First-principles data

bixbyite In2O3, vacancy-Zn pair (V_In–Zn_In), 6-fold O-coordinated In site (mean distance 2.18 Å) and 6-fold O-coordinated In site (mean distance 2.19 Å), total magnetic moment 2 μB for q = 0 and 1 μB for q = -1 by r²SCAN (remark: the carrier changes its orbital on the way; one vibration describes it poorly; such barriers missed their lab check, and real ones can be far lower) => classical capture barrier from the configuration-coordinate curves (electron capture at charge 0) 0.10 eV
TiI4 adsorbed on Al-terminated γ-TiAl(110) precovered with 3.7 CH3CH(CH2)CH3 per nm², 1.37 nm² of surface per periodic cell by r2SCAN+rVV10//rev-vdW-DF2 (remark: the same calculation in rev-vdW-DF2 missed its lab check on clean surfaces; the surface itself rearranges; the energy of spin polarization is rev-vdW-DF2's; an adsorbed state may be short-lived; may include a further rebuilding of the surface; the slab's lower magnetic state isn't used) => adsorption energy (negative if bound) -0.83 eV
bare (111)-oriented platinum surface, ordered monolayer of the amine C4H11N (R-NH2 → RNH2*, R = butyl), molecules packed at 5 per nm², 1 to a cell by r2SCAN+rVV10 on rev-vdW-DF2 geometries (remark: not checked against measurements) => reaction energy per molecule (from the uncoated surface and the gas, negative if favourable) -1.37 eV, work function of the uncoated surface 5.84 eV
reaction Co(iPr-amd)2* → Co(CH3CH(CH3)NC(CH2)NCH(CH3)CH3)(iPr-amd)* + H* on Co/Si-terminated CoSi2(110), iPr-amd: N,N'-diisopropylacetamidinate by RPBE//rev-vdW-DF2 (remark: this method puts whole depositions too far uphill; may be bound too weakly, as this method favours another spin) => reaction energy (each species adsorbed separately) -0.18 eV